Calculated properties

Q: What does r2SCAN give for the (10$\bar{1}$) facet of double perovskite Sr$_2$InTaO$_6$ (terminated by O over O and O)?
A: The position of filled surface states above the valence band edge is 0.81 eV, the depth of empty surface states below the conduction band minimum is 0.95 eV and the average surface stress (f$_{xx}$ + f$_{yy}$)/2 (positive in tension) is 1.2 N/m.

Task: estimate the r2SCAN result for the (110) facet of monoclinic MgGe$_2$O$_5$ (space group C2/c) (terminated by O over MgGeO).
Answer: position of filled surface states above the valence band edge 0.37 eV, depth of empty surface states below the conduction band minimum 0.31 eV and average surface stress (f$_{xx}$ + f$_{yy}$)/2 (positive in tension) 0.6 N/m